DFT results

HSE06 run on tetragonal ordered In₀.₄Al₀.₆Sb [I4̄m2] finished: mean atomic volume = 31.5 A^3/atom